DFT results

r2SCAN+rVV10 predicts that the Mo(Ta) defect in TiTaCo2Al4 (Pmm2, No. 25) (on 1 of 4 sublattice sites) has a density of states within about 0.4 eV of the Fermi energy of 0.455 states/eV per atom.

vdW-DF-C09 gives NbZn15Se16 (I-43m) (remark: doubtful) a largest single-site spin moment (m_max) of 0.881 μB.

SevenNet-0 (machine-learned potential) predicts that RhPt3Zn4 (P4/mmm, No. 123) has an elastic stiffness coefficient c44 of 50.93 GPa and a ν (Hill average) of 0.448.

MS-B86bl gives ZrPdAs (P6_3/mmc, No. 194) a calculated energy gap between occupied and unoccupied states of 0.000 eV.

r2SCAN+SOC gives the (110) surface of Ti3InAl2 (P4/mmm) (4.0 Å film) an E_vac − E_F of 4.1 eV.

EAM (force field) gives the TiCu2 (10-10) surface (P6/mmm, No. 191) (film thickness 10.9 Å) a surface energy γ of 1.6 J m-2.

hybrid DFT (HSE06) predicts that the Pb4SnSTe4 (010) surface (Cm, No. 8) (film thickness 4.6 Å) has a conduction band minimum below the vacuum level of 3.4 eV.

TM gives the Y2ZnIn (110) surface (Fm-3m, No. 225) (film thickness 12.8 Å) an E_vac − E_F of 3.7 eV.

hybrid DFT (HSE06) predicts that a sheet of As2O3 (arsenious oxide) has a conduction band minimum below the vacuum level of 1.7 eV.

hybrid DFT (HSE06) predicts that As substituting for Sb (next to 4 Al) in GaAl3Sb4 (Amm2) (1 in 16) has a calculated largest spacing between adjacent energy levels near the Fermi level of 1.262 eV and a calculated energy gap between occupied and unoccupied states of 1.262 eV.

hybrid DFT (HSE06) gives Na3Ca2TaO6 (Fddd, No. 70) a ΔE_f of -2.6 eV atom⁻¹.

hybrid DFT (HSE06) gives the Cd(Sn) defect in YZnSn (P6_3/mmc, No. 194) (on 1 of 12 sublattice sites) (remark: doubtful) a substitution energy of 1.0 eV.